Within rev-vdW-DF2 with HSE06 band edges, Sb-site Ta in monoclinic BiSbTe₃ (P2/m, #10) (ordered alloy, elemental reference states for all atomic chemical potentials) (remark: an unsure finite-size correction; not checked against measurements) is found to have a formation energy with Fermi level in mid gap of 0.50 eV and a most stable charge with Fermi level in mid gap of 2 e.
Within rev-vdW-DF2 with HSE06 band edges, Li on Hf's site in HfO2 (P42/nmc) (with the pure elements as reservoirs) (remark: not converged with the cell's size; not checked against measurements) is found to have a formation energy with Fermi level in mid gap of 4.95 eV and a most stable charge with Fermi level in mid gap of -3 e.
Within HSE06, B-site Ba in zinc blende boron phosphide (F4̄3m, #216) (atoms exchanged with reservoirs of the pure elements) (remark: not checked against measurements) is found to have a formation energy with Fermi level in mid gap of 9.22 eV, a most stable charge with Fermi level in mid gap of 0.00 e, a formation energy with Fermi level at valence band top (charge 0) of 9.22 eV and a formation energy with Fermi level at valence band top (charge -1) of 10.36 eV.
The Pd interstitial in tetragonal Al₂AsSb (P4̄m2, #115) (ordered alloy, elemental reference states for all atomic chemical potentials) was studied in r²SCAN+rVV10 with HSE06 band edges (remark: a lower state may be missing; not checked against measurements), where its formation energy with Fermi level in mid gap equals 0.52 eV and its most stable charge with Fermi level in mid gap equals 0.00 e.